Within EAM (force field), intermetallic FePt2Ni (space group P4/mmm) (strained +1.5% in shear between [100] and [001]) is found to have an elastic strain energy of 0.779 meV per atom and a tangential stress of 1.308 GPa. Within CHGNet 0.3.0 (machine-learned potential), H4Pb2CuO4Cl2 (space group P4mm) (under biaxial strain of -2% in the (001) plane) is found to have an elastic strain energy of 2.324 meV per atom and a mean in-plane normal stress in the tension-positive convention of -1.153 GPa.